First-principles data

crystal & case & functional & remark & mean O–Hf anchoring bond length, pre-kick [angstrom] & O-H bond length within the group before the kick [angstrom] & net charge of the group from Bader analysis before the impulse [e] & net atomic charge from Bader analysis of the O atom about to be kicked [e] & mean partial charge from Bader analysis on the hafnium attached to it before momentum transfer [e] \\
\hline
rearranged form of amorphous HfO2 with F, then modified (added HF: 3.3 per nm²) & recoil ejection of OH from the surface, surface-normal impulse toward the vacuum on all of OH, linked to the slab by 3 O–Hf bonds, its O located 3.07 Å below the uppermost atom, 1.19 nm² cell at 0 K & r2SCAN & a learned potential made the glass & 2.35 & 0.97 & -0.69 & -1.37 & 2.65 \\